We ran PBEsol+D3(BJ) on Tl4H4TeSe3 (P1) (remark: doubtful: it includes the strain energy of another functional's geometry) and found that its heat of formation is 0.00 eV/atom.
We ran DFT-r2SCAN on Cu2InGaSe4 (I-4) and found that its heat of formation is -0.47 eV/atom.